Calculated properties

* the reaction Ru(CH3)Cl(CO)3* → RuCl(CO)3* + CH3* on Al/Ru-terminated RuAl(110): r²SCAN+rVV10//rev-vdW-DF2 (remark: the same calculation in rev-vdW-DF2 missed its lab check; the slab's lower magnetic state isn't used) intrinsic activation energy of the surface step, from the adsorbed reactant 1.20 eV
* the reaction HfH(NH2)CpCl* → HfH(NH2)Cl* + (Cp)* on Hf/N-terminated HfN(100): r²SCAN+rVV10//rev-vdW-DF2 (remark: the same calculation in rev-vdW-DF2 missed its lab check) intrinsic activation energy of the surface step, from the adsorbed reactant 1.93 eV
* elementary step CH3C(CH)CH3* + * → CH3C(C)CH3* + H* on Mo5Si3(110) with Si termination: rev-vdW-DF2 (remark: this method missed its lab check) intrinsic activation energy of the surface step, from the adsorbed reactant 0.74 eV
* reaction Ti(N(CH3)2)2Cl* → Ti(N(CH3)2)Cl* + N(CH3)2* on Si/Ti-terminated C54-TiSi2(131) (axes a < b < c): r²SCAN+rVV10//rev-vdW-DF2 (remark: the same calculation in rev-vdW-DF2 missed its lab check) intrinsic activation energy of the surface step, from the adsorbed reactant 1.26 eV
* dissociation of SiBr3Cl* into SiBr3* and Cl* on the Si-terminated HfSi(210) surface (lattice parameters b < c < a): r²SCAN+rVV10//rev-vdW-DF2 (remark: the same calculation in rev-vdW-DF2 missed its lab check; the path may rise further; only an estimate, as no saddle converged; further bonds break past the saddle) intrinsic activation energy of the surface step, from the adsorbed reactant 0.01 eV, transition-state energy relative to the gas-phase reactant -0.86 eV
* SiBrI2* → SiI2* + Br* on the Sc/Si-terminated ScSi(010) surface (lattice constants c < a < b): RPBE//rev-vdW-DF2 (remark: the saddle is mainly another motion than the bond's breaking; a reactant or product has no intact minimum; further bonds break past the saddle) intrinsic activation energy of the surface step, from the adsorbed reactant 0.01 eV
* step Ir(acac)(CO)2* → Ir(acac)(CO)* + CO* on an Ir(111) slab carrying 5.0 preadsorbed C2H5 per nm², 1.61 nm² cell, acac: acetylacetonate: r²SCAN+rVV10//rev-vdW-DF2 (remark: the same calculation in rev-vdW-DF2 missed its lab check on clean surfaces' barriers) intrinsic activation energy of the surface step, from the adsorbed reactant 0.21 eV, transition-state energy relative to the gas-phase reactant -1.82 eV, ΔEa,app (covered − clean), with gas-phase reference states 1.39 eV
* dissociation of adsorbed SiH(CH3)3 into adsorbed Si(CH3)3 and H on O-precovered Mo(110) (10.7 O atoms per nm²), surface cell area 1.12 nm²: r²SCAN+rVV10//rev-vdW-DF2 (remark: the same calculation in rev-vdW-DF2 missed its lab check on clean surfaces' barriers; the layer has a lower arrangement that the search missed; the barrier may be too high, as the path starts above the reactants' lowest state; the saddle has no imaginary mode on a rigid slab) intrinsic activation energy of the surface step, from the adsorbed reactant 0.93 eV
* the reaction Al(N(CH3)2)2Cl* → Al(N(CH3)2)Cl* + N(CH3)2* on Al-terminated NiAl(100): rev-vdW-DF2 (remark: this method missed its lab check) intrinsic activation energy of the surface step, from the adsorbed reactant 0.84 eV, transition-state energy relative to the gas-phase reactant -2.73 eV
* the reaction CoCp(CO)2* → CoCp(CO)* + CO* on Co/Si-terminated CoSi(100) precovered with 15.4 H per nm², 1.56 nm² cell: RPBE//rev-vdW-DF2 (remark: the barrier may be too high, as the path starts above the reactants' lowest state; the reactant is unbound in this method, so this means little) intrinsic activation energy of the surface step, from the adsorbed reactant 0.94 eV
* elementary step (CH3)2NNH2* → N(CH3)2* + NH2* over Ru(0001) in the presence of 2.0 preadsorbed CH2CHCHCH2 species per nm², surface cell area 1.02 nm²: r²SCAN+rVV10//rev-vdW-DF2 (remark: the same calculation in rev-vdW-DF2 missed its lab check on clean surfaces' barriers) intrinsic activation energy of the surface step, from the adsorbed reactant 0.36 eV, ΔEa,app (covered − clean), with gas-phase reference states 0.64 eV
* CNH* → CN* + H* on Si-terminated IrSi(011) (b < a < c) with 15.3 Si nm⁻² preadsorbed, surface cell area 1.57 nm²: optB88-vdW//rev-vdW-DF2 (remark: the same calculation in rev-vdW-DF2 missed its lab check on clean surfaces' barriers; the surface itself rearranges; an adsorbed state may be short-lived; the barrier may be far too high, as the path may not begin at the reactant's lowest pose; the layer is metastable) intrinsic activation energy of the surface step, from the adsorbed reactant 1.12 eV
* elementary step RhCl(PF3)2* → RhCl(PF3)* + PF3* over Rh(211) in the presence of 7.9 preadsorbed CH3 species per nm², surface cell area 1.78 nm²: r²SCAN+rVV10//rev-vdW-DF2 (remark: the same calculation in rev-vdW-DF2 missed its lab check on clean surfaces' barriers; the layer rearranges into a higher form than its reference, and a lower one may exist; a pose with a barely broken bond is lower; an adsorbed state may be short-lived; the search may have missed a lower arrangement of the layer; only an estimate, as no saddle converged; the slab's lower magnetic state isn't used) intrinsic activation energy of the surface step, from the adsorbed reactant 0.12 eV
* the reaction CF2C(O)CHC(CF)O* → CC(O)CHC(CF2)O* + F* on Al/Cu-terminated θ-CuAl2(101): r²SCAN+rVV10//rev-vdW-DF2 (remark: the same calculation in rev-vdW-DF2 missed its lab check) intrinsic activation energy of the surface step, from the adsorbed reactant 0.39 eV
* reaction NiCp(NO)* → Ni(NO)* + (Cp)* on Ni/Si-terminated NiSi(111) precovered with 2.6 N(CH3)2 per nm², surface cell area 1.16 nm²: rev-vdW-DF2 (remark: this method missed its lab check on clean surfaces' barriers; the layer rearranges into a higher form than its reference, and a lower one may exist; an adsorbed state may be short-lived; the path may rise further; only an estimate, as no saddle converged) intrinsic activation energy of the surface step, from the adsorbed reactant 1.52 eV
* reaction Cu(CF2C(O)CHC(CF3)O)(cod)* → Cu(CF2C(O)CHC(CF3)O)* + cod* on Al/Cu-terminated η2-CuAl(001) (axes b < c < a), cod: 1,5-cyclooctadiene: optB88-vdW//rev-vdW-DF2 (remark: the same calculation in rev-vdW-DF2 missed its lab check; only an estimate, as no saddle converged) intrinsic activation energy of the surface step, from the adsorbed reactant 0.94 eV
* the reaction SiHCl3* → SiCl3* + H* on Ru/Si-terminated CsCl-type RuSi(110) precovered with 6.2 CO per nm², 0.97 nm² cell: r²SCAN+rVV10//rev-vdW-DF2 (remark: the same calculation in rev-vdW-DF2 missed its lab check on clean surfaces' barriers; DFT didn't follow the whole path) intrinsic activation energy of the surface step, from the adsorbed reactant 0.29 eV, transition-state energy relative to the gas-phase reactant -0.37 eV
* the reaction CH4* → CH3* + H* on Al/Co-terminated CoAl(110) precovered with 7.7 CH3 per nm², 0.91 nm² cell: rev-vdW-DF2 (remark: this method missed its lab check on clean surfaces' barriers; the barrier may be too high, as the path starts above the reactants' lowest state; the program warned about an electronic state) intrinsic activation energy of the surface step, from the adsorbed reactant 1.38 eV, transition-state energy relative to the gas-phase reactant 1.23 eV, ΔEa,app (covered − clean), with gas-phase reference states 0.76 eV
* the reaction SiH2I2* → SiHI2* + H* on Si-terminated tetragonal MoSi2(112) precovered with 4.0 N(CH3)2 per nm², 1.24 nm² cell: optB88-vdW//rev-vdW-DF2 (remark: the same calculation in rev-vdW-DF2 missed its lab check on clean surfaces' barriers) intrinsic activation energy of the surface step, from the adsorbed reactant 0.95 eV, transition-state energy relative to the gas-phase reactant 0.38 eV
* reaction Si(CH3)2(OCH(CH2N(CH3)2)(CH3))* → Si(CH3)(OCH(CH2N(CH3)2)(CH3))* + CH3* on Ni(111): RPBE//rev-vdW-DF2 intrinsic activation energy of the surface step, from the adsorbed reactant 0.70 eV
* surface reaction O2(ads) → 2 O(ads) on O-precovered tetragonal WSi2(112) (Si termination, 12.9 O/nm²), surface cell area 1.24 nm²: r²SCAN+rVV10//rev-vdW-DF2 (remark: the same calculation in rev-vdW-DF2 missed its lab check on clean surfaces' barriers; the surface itself rearranges; the layer rearranges into a higher form than its reference, and a lower one may exist; it may split as it lands; may include a further rebuilding of the surface) intrinsic activation energy of the surface step, from the adsorbed reactant 0.60 eV